HSE06+SOC run on ordered GaAs₀.₈₇₅P₀.₁₂₅ [#216], free holes finished: thermoelectric power at 600 K and a carrier density of 1e+18 cm⁻³ = 546 uV/K, thermoelectric power at 600 K and a carrier density of 1e+19 cm⁻³ = 350 uV/K, thermoelectric power at 600 K and a carrier density of 1e+20 cm⁻³ = 177 uV/K, thermoelectric power at 600 K and a carrier density of 1e+21 cm⁻³ = 74 uV/K
r2SCAN meta-GGA run on SrP3 [C2/m], at 600 K finished: wavenumber below which vibrational modes carry 50% of the heat current = 47 1/cm, wavenumber below which vibrational modes carry 90% of the heat current = 112 1/cm
r2SCAN meta-GGA run on rhombohedral YOF [R-3m], at 600 K finished: κph ∥ a = 4.2 W m⁻¹ K⁻¹, lattice thermal conductivity along the b axis = 4.2 W m⁻¹ K⁻¹, lattice thermal conductivity along the c axis = 3.0 W m⁻¹ K⁻¹
r²SCAN+rVV10 and r²SCAN run on InVTe2O8 [P21/c] finished: strongest IR peak position = 677 1/cm, intensity of the strongest IR band = 1142 km/mol, sum of IR intensities = 11448 km/mol, largest ωLO among the polar modes = 992 1/cm
r²SCAN+SOC run on Ag₂CuPSe₄ [#82], conduction-band electrons (remark: The undoped crystal's own electrons and holes change the coefficient by 10 μV/K or more up to 10¹⁸ per cm³ at 900 K, and the second set's often at heavier doping and lower temperature too. Those values hang on the gap, and on giving electrons and holes the same relaxation time. r2SCAN usually makes a gap too narrow. HSE06 gives these bands a gap of 1.22 eV) finished: thermoelectric power at 600 K and a carrier density of 1e+18 cm⁻³ = -305 uV/K, thermoelectric power at 600 K and a carrier density of 1e+19 cm⁻³ = -140 uV/K, thermoelectric power at 600 K and a carrier density of 1e+20 cm⁻³ = -79 uV/K
HSE06+SOC run on ZrCoP [Pnma], electrons finished: maximum S²σ/τ at room temperature = 3.4 ×10¹⁰ W/(m K² s), maximum S²σ/τ at 600 K = 11 ×10¹⁰ W/(m K² s), maximum S²σ/τ at 900 K = 17 ×10¹⁰ W/(m K² s)
r²SCAN+U and HSE06 run on Cr₃(P₂O₇)₂ [#2] finished: largest ωLO among the polar modes = 1314 1/cm
r²SCAN+SOC run on half-Heusler ZrPdSn, conduction-band electrons (remark: The undoped crystal's own electrons and holes change the coefficient by 10 μV/K or more up to 10¹⁸ per cm³ at 600 K and up to 10¹⁹ at 900 K, and the second set's often at heavier doping and lower temperature too. Those values hang on the gap, and on giving electrons and holes the same relaxation time. HSE06 gives these bands a gap of 0.63 eV) finished: thermoelectric power at 600 K and a carrier density of 1e+18 cm⁻³ = -352 uV/K, thermoelectric power at 600 K and a carrier density of 1e+19 cm⁻³ = -432 uV/K, thermoelectric power at 600 K and a carrier density of 1e+20 cm⁻³ = -247 uV/K, thermoelectric power at 600 K and a carrier density of 1e+21 cm⁻³ = -88 uV/K
HSE06 hybrid DFT run on TiTaC₂ [#123], titanium 2p3/2 core state finished: binding energy relative to the Fermi level = 454.17 eV
r²SCAN+U run on Sr3Ni2O6 [R-3c], at 600 K finished: κph ∥ a = 2.4 W m⁻¹ K⁻¹, lattice thermal conductivity along the b axis = 2.4 W m⁻¹ K⁻¹, lattice thermal conductivity along the c axis = 3.0 W m⁻¹ K⁻¹
r2SCAN meta-GGA run on cadmium oxide (CdO) [#186], at T = 300 K finished: κ_lat = 10 W m⁻¹ K⁻¹, lattice thermal conductivity without isotope scattering = 10 W m⁻¹ K⁻¹, lattice thermal conductivity at a grain size of 100 nm = 7.3 W m⁻¹ K⁻¹, lattice contribution to the thermal diffusivity = 4.6 mm²/s, constant-volume heat capacity = 2.17 MJ/(m³ K), heat-capacity-weighted phonon–phonon linewidth in per cent of frequency = 1.2
r2SCAN meta-GGA run on gadolinium oxyorthosilicate (Gd₂SiO₅) [#15] (remark: without LO-TO splitting) finished: top zone-centre optical mode = 982 1/cm
r²SCAN+rVV10 run on ordered Hg₀.₅Cd₀.₅Te [#62], at T = 300 K finished: κL ∥ a (within one 100 nm grain) = 0.20 W m⁻¹ K⁻¹, phonon thermal conductivity in the b direction inside one 100 nm grain = 0.63 W m⁻¹ K⁻¹, intragranular κ_lat along the c axis (grain size 100 nm) = 0.17 W m⁻¹ K⁻¹
r2SCAN meta-GGA run on sodium oxide (Na₂O) [#225] finished: largest ωLO among the polar modes = 449 1/cm
r²SCAN+rVV10 run on Ba₃AlP₃ [#64] finished: energy above hull (E_hull) = 0.0 meV per atom, E_coh = 4.26 eV atom⁻¹, crystallographic density Dx = 4.17 g/cm^3
r²SCAN+SOC run on Cu3ScS3 [R-3] (remark: The undoped crystal's own electrons and holes change the coefficient by 10 μV/K or more up to 10¹⁸ per cm³ at 900 K, and the second set's often at heavier doping and lower temperature too. Those values hang on the gap, and on giving electrons and holes the same relaxation time. r2SCAN usually makes a gap too narrow. HSE06 gives these bands a gap of 1.95 eV) finished: intrinsic carrier density at 600 K = 2.5e+15 cm^-3, intrinsic carrier density at 900 K = 2.6e+17 cm^-3